Computed values

one oxygen atom introduced into the amorphous Ru$_{72}$B$_{28}$ structure, in one cell, at the highest saddle of the easiest endless path, with nearby atoms B 1.41, Ru 2.00, Ru 2.13, Ru 2.33, Ru 2.45 Å away, without zero-point energy / PBEsol on rescaled r2SCAN geometries (remark: not checked against measurements; a most stable site has a host atom moved to another place, and a lower one may have been missed; an unconverged hop may be higher; for H in metallic glasses such barriers are mostly above the measured ones; a learned potential made the glass) / diffusion energy barrier: 1.87 eV